compound  system  functional  remark  electric quadrupole coupling constant C_Q of the O-17 nucleus [MHz]  EFG asymmetry parameter η
amorphous oxide of In and Ga in the atomic ratio 3:1  O atom (bonded to 4 In; 3.33 Å from the defect) at interstitial H (charge +1; as a hydroxyl; nearest metals In at 2.4 Å, Ga at 2.7 Å, In at 2.7 Å, In at 2.8 Å and In at 2.9 Å)  r²SCAN  such values missed their lab check; a learned potential made the glass; the sign means little, as η is near 1  1.80  0.91